r2SCAN run on Ti3Ru8B6 [Pbam], spin polarisation off finished: heat of formation = -0.62 eV atom⁻¹
r2SCAN run on K2Cu4Fe2S5 [Cmmm] finished: heat of formation = -0.65 eV atom⁻¹
r2SCAN+rVV10 run on Au4Bi2S [P21/m] finished: heat of formation = -0.03 eV atom⁻¹
r2SCAN+rVV10 run on CoGa2Se3 [Pm] finished: heat of formation = -0.52 eV atom⁻¹
r2SCAN run on Y3Ni6N [Immm] finished: heat of formation = -0.43 eV atom⁻¹
r2SCAN+rVV10 run on PtRh2Se5 [P-1], spin polarisation off finished: heat of formation = -0.45 eV atom⁻¹
r2SCAN run on W6Mn23 [R-3m] finished: heat of formation = 0.23 eV atom⁻¹
r2SCAN+rVV10 run on LiGeTe2 [P2/m] finished: heat of formation = -0.47 eV atom⁻¹
r2SCAN run on ZrTi3TaN5 [R3m] finished: heat of formation = -1.78 eV atom⁻¹
r2SCAN run on CsMn2SbBr2 [P-42m] finished: heat of formation = -1.03 eV atom⁻¹
r2SCAN run on aluminum vanadate [I-4] finished: heat of formation = -2.82 eV atom⁻¹
r2SCAN run on NaAlH4 [P21/c] finished: heat of formation = -0.19 eV atom⁻¹; vs experimental value: NaAlH4 (I41/a): formation enthalpy = -0.1995 eV/atom (298 K)
r2SCAN run on Nb4Fe4Ge3Si4 [I4/mmm] finished: heat of formation = -0.41 eV atom⁻¹
r2SCAN run on Zr2Fe12P7 [P-6] finished: heat of formation = -0.56 eV atom⁻¹
r2SCAN run on HfMo4C5 [R-3m] finished: heat of formation = -0.30 eV atom⁻¹
r2SCAN+rVV10 run on Ni2Bi [Pmma] finished: heat of formation = 0.04 eV atom⁻¹
r2SCAN run on Co4RhPt3 [P4/mmm] finished: heat of formation = -0.10 eV atom⁻¹
r2SCAN+rVV10 run on Ag2ZnPtS4 [P1] finished: heat of formation = -0.40 eV atom⁻¹
r2SCAN run on La2Co3Ni7 [Pmma] finished: heat of formation = -0.15 eV atom⁻¹
HSE06 run on Li24MnO13(O2) [P-1] finished: heat of formation = -1.76 eV atom⁻¹
r2SCAN+U run on Sr2AlGeRu2O10 [Pc] finished: heat of formation = -2.18 eV atom⁻¹
r2SCAN run on Cu3NbO4 [C2/c] finished: heat of formation = -1.51 eV atom⁻¹
r2SCAN+U run on CoPdTiO6 [P2/c] finished: heat of formation = -1.54 eV atom⁻¹
r2SCAN run on NiIn4C2 [Pm] finished: heat of formation = -0.02 eV atom⁻¹
r2SCAN+rVV10 run on CdZnSnSb2Te [P3m1] finished: heat of formation = -0.18 eV atom⁻¹
r2SCAN+U run on perovskite sodium manganese trifluoride finished: heat of formation = -2.97 eV atom⁻¹
r2SCAN+rVV10 run on alpha-NaFeO2-type SrHfN2 finished: heat of formation = -1.68 eV atom⁻¹
r2SCAN+rVV10 run on ScSiS3 [R-3] finished: heat of formation = -1.41 eV atom⁻¹
r2SCAN run on Ca2WAl [P2/m] finished: heat of formation = -0.03 eV atom⁻¹
r2SCAN run on W4MnSi2 [I4/mcm] finished: heat of formation = -0.08 eV atom⁻¹
r2SCAN+rVV10 run on indium antimonide [Pnnm] finished: heat of formation = -0.14 eV atom⁻¹; vs experimental value: InSb (F-43m): formation enthalpy = -7.44 kcal/mol, or -0.161 eV/atom (298 K)
r2SCAN run on Ag2HfO3 [Immm] finished: heat of formation = -1.84 eV atom⁻¹